- zinc blende AlAs [No. 216], O at the As position (O$_\text{As}$), q = -1, point group Cs: RPBE at r²SCAN's lattice mean O–Al distance over 2 neighbors of the defect O atom in a 64-site cell with one k-point 1.858 Å
- HfZrO4 [Pc], C on O's site next to Si on Hf's site, polar orthorhombic phase, Hf and Zr in alternate (001) planes, charge -1, spin 1/2, on the O site with 2 Hf and 2 Zr at a mean 2.19 Å, about C1 symmetry, nucleus: Hf with 6 O at 2.04 to 2.36 Å and 1 C at 2.35 Å, 2.35 Å from the atom with the most spin: r²SCAN on HSE06 geometries (remark: this charge is never the stable one; the isotropic part lacks core polarization) isotropic component of the ¹⁷⁷Hf hyperfine tensor 63.3 MHz, ¹⁷⁷Hf dipolar HFC A$_{dip}$ (A∥ = A$_{iso}$ + 2A_dip) 9.26 MHz
- amorphous Ga-Zn-O with Ga:Zn = 5:1, Ga atom (neighbours O at 1.86, 1.95, 1.98 and 2.25 Å; H at 1.55 Å; nearest metal Ga at 3.02 Å; 1.55 Å from the defect) at an O vacancy holding one H (charge -1; as H on metal; the missing O was bonded to 3 Ga; nearest metals Ga at 1.9 Å, Ga at 2.0 Å, Ga at 2.5 Å, Ga at 2.9 Å and Zn at 3.0 Å): r²SCAN (remark: such values missed their lab check; a learned potential made the glass; metals trap two of the electrons; includes a lasting rearrangement of the glass) ⁷¹Ga quadrupolar coupling constant C_Q -37.0 MHz, asymmetry η$_Q$ of the quadrupole coupling tensor 0.51
- gaseous Pd(OH)(Me-amd), name: (N,N'-dimethylacetamidinato)(hydroxo)palladium: r²SCAN-D4//ωB97X-D3(BJ) (remark: not checked against measurements) IE_v 7.60 eV, adiabatic ionization energy 7.27 eV, vertical electron affinity 0.57 eV, electron affinity (adiabatic) 1.18 eV, VDE of the anion 2.06 eV
- bare GaAs(110), reaction H2S(g) → SH* + H* (dissociative adsorption; SH goes to the Ga atom and H to the As atom) at two top atoms that face each other across a trough (bare Ga and bare As), 1.35 nm² supercell: rev-vdW-DF2//r²SCAN+rVV10 (remark: not checked against measurements) precursor-state adsorption energy before reaction (negative = bound) -0.74 eV, ΔE$_{rxn}$ from the separated reactants to the product -0.54 eV
- HfO2 [Pca21], Zr on Hf's site next to interstitial O, charge +1, spin 1/2, about C1 symmetry, nucleus: Zr with 8 O at 2.05 to 2.30 Å, part of the defect, 2.2 Å from the atom with the most spin: r²SCAN on HSE06 geometries (remark: this charge is never the stable one; the electron may be partly the host's own; the isotropic part lacks core polarization; in a test radical the isotropic part was over 25% off the all-electron value) ⁹¹Zr anisotropic hyperfine coupling constant b (A∥ = a + 2b) 0.40 MHz
- amorphous In-Ga-Zn oxide (In:Ga:Zn = 2:1:1), O atom (neighbours Zn at 2.09 Å (which has 4 O), In at 2.11 Å (5 O), Zn at 2.27 Å (5 O), In at 2.28 Å (6 O)), defect-free, quenched sample 5, 1 eV broadening, energy scale calibrated to ZnO's measured peak: r²SCAN with half a core hole (remark: such values missed their lab check; a learned potential made the glass) X-ray absorption onset E$_{onset}$ at the O K edge (0.25 Mb criterion) 530.76 eV, spectral centroid E$_c$ of the oxygen K-edge absorption in the range 528 to 548 eV 538.07 eV, energy position of peak 1 of 2 in the O K-edge X-ray absorption near-edge structure 534.2 eV, O K-edge XAS peak position (peak 2 of 2) 537.8 eV
- reaction Cu(P(CH3)3)(Cp)* → Cu(Cp)* + P(CH3)3* on Al-terminated θ-CuAl2(001) precovered with 3.3 (Cp) per nm², supercell area of 1.83 nm²: harmonic transition-state theory on rev-vdW-DF2 (remark: this method missed its lab check on clean surfaces' barriers; the barrier may be far too high, as the path may not begin at the reactant's lowest pose; the layer rearranges into a higher form than its reference, and a lower one may exist; the search may have missed a lower arrangement of the layer; may be too fast, as any rise to the separated fragments isn't counted) log10 of the forward rate constant in s⁻¹ at 200 °C -2.3, log10 of the forward rate constant in s⁻¹ at 300 °C 0.0, log10 of the forward rate constant in s⁻¹ at 400 °C 1.7, log₁₀ of the reaction probability per gas-surface collision at 300 °C, without blocking by the layer -11.7
- interstitial carbon near the interfaces of SiO$_2$ with the two polar faces of 4H-SiC (model 3), interface 1, 4H-SiC(0001) (Si face) against a-SiO$_2$, site 4.8 Å into the SiO$_2$, nearest neighbours 1 O + 1 Si for charge +2 and 1 O + 2 Si for charge -2: HSE06 (remark: one site in one model; its depth differs with its charge) total spin moment in charge state -2 0.00 μB, d$_{min}$ of the C atom (bond to O, q = -2) 1.378 Å, IAO charge of the C atom, charge state -2 -0.66 e, largest Hirshfeld atomic magnetic moment, on C, in charge state -2 0.26 μB
- α-quartz GeO2 [P3121], F on O's site next to F on O's site, charge +1, spin 1/2, about C1 symmetry, nucleus: O with 2 Ge at 1.73 to 1.74 Å, 1.73 Å from the atom with the most spin: DD-PBE0 on HSE06 geometries (remark: this charge is never the stable one) a$_{iso}$(¹⁷O) -136 MHz, ¹⁷O anisotropic HFCC A$_{aniso}$ (A∥ = A$_{iso}$ + 2A_aniso) -10.4 MHz, oxygen-17 quadrupole coupling constant (QCC) -9.05 MHz, Voronoi spin population of the atom 0.067 electrons
- O$_3$ on ruthenium(0001) with a chd precoverage of 1.3 per nm², 1.59 nm² cell, chd: 1,3-cyclohexadiene: RPBE//rev-vdW-DF2 (remark: the same calculation in rev-vdW-DF2 missed its lab check on clean surfaces; includes a transfer of charge that depends on the cell, and is probably overstated; an adsorbed state may be short-lived; only a state on top of the layer, and a chemisorbed one may have been missed; it may split as it lands; the search may have missed a lower arrangement of the layer) adsorption energy (negative values indicate binding) -0.48 eV
- the reaction SiH4* → SiH3* + H* on Ir(211) precovered with 1.6 acac per nm², 1.82 nm² cell, acac: acetylacetonate: harmonic transition-state theory on optB88-vdW//rev-vdW-DF2 (remark: the same calculation in rev-vdW-DF2 missed its lab check on clean surfaces' barriers; the layer rearranges into a lower form than its reference; it may split as it lands; the layer has a lower arrangement that the search missed; counts from the reactant's rearranged layer; the search may have missed a lower arrangement of the layer; the saddle is mainly another motion than the bond's breaking; further bonds break past the saddle) log10 of the forward rate constant in s⁻¹ at 200 °C 6.5, log10 of the forward rate constant in s⁻¹ at 300 °C 7.3, log10 of the forward rate constant in s⁻¹ at 400 °C 7.9